Simulation summary

We ran r2SCAN+rVV10 on a (10-10)-oriented Be1 Te4 Zn3 surface (P63mc, no. 186) and found that its E_vac − E_VBM is 5.39 eV.
When a (10-1)-oriented Cs1 P2 Rb1 Sn2 surface (P21/m, no. 11) is calculated with r2SCAN, the E_vac − E_VBM is 2.66 eV.
When a (110)-oriented Cu1 O27 Zn26 surface (I4/mmm, no. 139) is calculated with r2SCAN, the E_vac − E_VBM is 4.97 eV.
We ran r2SCAN on the (011) surface of CuAlMo2O8 (P-1) and found that its E_vac − E_VBM is 6.82 eV.
When a (0001)-oriented Hf2 K1 S6 Sb1 surface (P-31m, no. 162) is calculated with r2SCAN, the E_vac − E_VBM is 3.52 eV.
When the (112) surface of RbKSn2 (I41/acd) is calculated with r2SCAN+rVV10, the E_vac − E_VBM is 2.45 eV.
When the (01-12) surface of delafossite AgInO2 (R-3m) is calculated with r2SCAN, the E_vac − E_VBM is 5.49 eV.
When a (001)-oriented surface of VO2 (vanadium dioxide) (P4/nmm, no. 129) is calculated with r2SCAN, the E_vac − E_VBM is 7.00 eV.
We ran r2SCAN+rVV10 on a (010)-oriented H3 N1 O3 W1 surface (Pc, no. 7) and found that its E_vac − E_VBM is 7.59 eV.
When a (001)-oriented Mo1 O6 Te1 Zn1 surface (P21212, no. 18) is calculated with r2SCAN+D4, the E_vac − E_VBM is 8.18 eV.
We ran r2SCAN on a (100)-oriented surface of BeAl2O4 (beryllium aluminum oxide) (Fd-3m, no. 227) and found that its E_vac − E_VBM is 6.96 eV.
When the (001) surface of BaCaSiO4 (Pnma) is calculated with r2SCAN, the E_vac − E_VBM is 4.76 eV.
We ran r2SCAN+rVV10 on a (102)-oriented In1 Mg2 N4 Nb1 surface (I-42m, no. 121) and found that its E_vac − E_VBM is 4.08 eV.
When a (20-1)-oriented Ca4 S3 Te1 surface (P21/m, no. 11) is calculated with r2SCAN+rVV10, the E_vac − E_VBM is 4.12 eV.
We ran r2SCAN on the (100) surface of Na2MoO4 (Fd-3m) and found that its E_vac − E_VBM is 6.70 eV.
When the (110) surface of ThGeO4 (P21/c) is calculated with r2SCAN, the E_vac − E_VBM is 7.19 eV.
When a (20-21)-oriented Ge3 O8 Si1 surface (P3221, no. 154) is calculated with r2SCAN, the E_vac − E_VBM is 7.75 eV.
When the (110) surface of AlTiTaO6 (P42nm) is calculated with r2SCAN, the E_vac − E_VBM is 7.84 eV.
We ran r2SCAN on a (001)-oriented Cu15 Nb4 S20 Ta1 surface (P-42m, no. 111) and found that its E_vac − E_VBM is 4.80 eV.
We ran r2SCAN on a (10-10)-oriented Ga2 Lu2 O7 Zn1 surface (P63mc, no. 186) and found that its E_vac − E_VBM is 5.72 eV.
We ran r2SCAN on the (001) surface of Na3YBr6 (P21/c) and found that its E_vac − E_VBM is 6.99 eV.
When a (110)-oriented Ga1 In1 Mg1 S4 surface (P4122, no. 91) is calculated with r2SCAN+rVV10, the E_vac − E_VBM is 6.25 eV.
When a (100)-oriented Hf2 N2 Po1 surface (P21/m, no. 11) is calculated with r2SCAN, the E_vac − E_VBM is 5.23 eV.
When a (011)-oriented surface of Tl2C2O4 (thallium oxalate) (Pbam, no. 55) is calculated with r2SCAN+rVV10, the E_vac − E_VBM is 5.53 eV.
We ran r2SCAN+rVV10 on a (01-15)-oriented Na2 Sb1 Sc1 Se4 surface (R-3m, no. 166) and found that its E_vac − E_VBM is 4.58 eV.
We ran r2SCAN+rVV10 on a (20-1)-oriented Ga3 S1 Te2 surface (C2/m, no. 12) and found that its E_vac − E_VBM is 5.22 eV.
When the (0001) surface of h-BN (P63/mmc) is calculated with r2SCAN+D4, the E_vac − E_VBM is 6.07 eV.
When the (001) surface of NdTiO3Cl (C2/m) is calculated with r2SCAN (remark: 4f levels left out), the E_vac − E_VBM is 7.45 eV.
When a (010)-oriented Mg1 N4 Si2 Zn1 surface (Pc, no. 7) is calculated with r2SCAN, the E_vac − E_VBM is 4.98 eV.
When a (001)-oriented Bi1 Cu1 O2 Pb1 Se1 surface (P4/nmm, no. 129) is calculated with r2SCAN+rVV10, the E_vac − E_VBM is 2.83 eV.
When a (100)-oriented Ba1 Li2 Se4 Sn1 surface (I-42m, no. 121) is calculated with r2SCAN, the E_vac − E_VBM is 6.29 eV.
We ran r2SCAN+rVV10 on a (001)-oriented Ba1 F1 Hg1 K1 S2 surface (Pmmn, no. 59) and found that its E_vac − E_VBM is 2.71 eV.